First-principles data

We ran PBEsol ΔSCF on r²SCAN+rVV10 geometries on a Cl atom (in Cl2HSi; bonded to Si; one of 2 alike) of the adsorbed product of the step O-H* + SiHCl3 → O-SiHCl2* + HCl on amorphous SiO<sub>2</sub> surface at a coverage of 4.1 OH per nm² (areal coverage of 0.69 per square nanometer) (remark: its lab check passed, but had no case like this; one small patch, and a learned potential made the glass; the surface is metastable, as it has a lower form; the product may have lower forms) and found that its core-level Cl 2p3/2 binding energy (from the vacuum level of the adsorbate-free surface, calibrated to one measured line) is 206.10 eV.
When a Cl atom (bonded to Al of the surface; Cl-surface Al 2.13 Å) of the adsorbed product of the step HfCl3* → HfCl2* + Cl* (earlier: HfCl4 dissociates at its bond to Cl) on pristine (0001) facet of α-phase Al<sub>2</sub>O<sub>3</sub> (areal coverage of 0.73 per square nanometer) is calculated with HSE06 ΔSCF on r²SCAN+rVV10 geometries (remark: its lab check passed, but had no case like this; the product may have lower forms), the core-level Cl 2p3/2 binding energy (from the vacuum level of the adsorbate-free surface, calibrated to one measured line) is 203.07 eV.
We ran PBEsol ΔSCF on r²SCAN+rVV10 geometries on a Cl atom (in Cl3MoO; bonded to Mo, and to Ru of the surface) of the adsorbed product of the step MoOCl4 → MoOCl3* + Cl* on bare Ru(0001) (coverage 0.99 per nm²) (remark: its lab check passed, but had no case like this; the product may have lower forms) and found that its core-level Cl 2p3/2 binding energy (from the Fermi level, calibrated to one measured line) is 199.00 eV.